DFT results

Task: estimate the DFT (r2SCAN) result for the Nb-V-W compound Nb₂V₂W₃ (space group Cm, #8) (remark: doubtful: it includes the strain energy of another functional's geometry).
Answer: mixing enthalpy with respect to R3̄m V₄W₃ and R3̄m Nb₄W₃ 42.40 meV atom⁻¹

Task: estimate the mBEEF result for the Nb-V-W compound Nb₃VW₃ (space group Cm, #8) (remark: doubtful: it includes the strain energy of another functional's geometry).
Answer: mixing enthalpy with respect to R3̄m V₄W₃ and R3̄m Nb₄W₃ 21.39 meV atom⁻¹